Simulation summary

hydroxylated β-Ga2O3(010), with 5.8 terminal OH and 5.8 bridging OH per nm², F atom (in F5W; bonded to W; accepting an H bond from O; one of 4 alike) of the adsorbed product of the step O-H* + WF6 → O-WF5* + HF, coverage 0.73 per nm² | r2SCAN+rVV10 (remark: the product may have lower forms) | bonded F–W distance: 1.87 Å | length of the hydrogen bond accepted from oxygen, measured between H and the acceptor: 1.93 Å | height above the topmost non-hydrogen atom of the adsorbate-free surface: 1.1 Å